When orthorhombic ytterbium dibromide (YbBr<sub>2</sub>) (space group #61) (at 300 K) is calculated with r2SCAN+rVV10, the median mean free path (MFP) of heat-conducting phonons is 14 nm, the median velocity of the phonons responsible for heat conduction is 1.4 km s⁻¹ and the median lifetime of the phonons responsible for heat conduction is 9.7 ps.